DFT results

baddeleyite-type hafnia, Al-for-Hf substitution next to a W-for-Hf substitution (AlHf–WHf), charge -2, spin 3/2, about C1 symmetry, nucleus: W with 6 O at 2.02 to 2.23 Å, part of the defect and with the most spin by PBEsol on HSE06 geometries (remark: transition-metal guests' couplings missed their lab check; the orbital term is left out, and may be large; the isotropic part lacks core polarization) => axial hyperfine parameter b for ¹⁸³W (with A∥ = a + 2b) 2.04 MHz
HfZrO4 in Pc, Mg on Hf's site next to W on Hf's site, polar orthorhombic phase, Hf and Zr in alternate (001) planes, charge -1, spin 1/2, about C1 symmetry, nucleus: W with 7 O at 1.92 to 2.27 Å, part of the defect and with the most spin by PBEsol on HSE06 geometries (remark: transition-metal guests' couplings missed their lab check; the orbital term is left out, and may be large; the isotropic part lacks core polarization) => axial hyperfine parameter b for ¹⁸³W (with A∥ = a + 2b) -33.7 MHz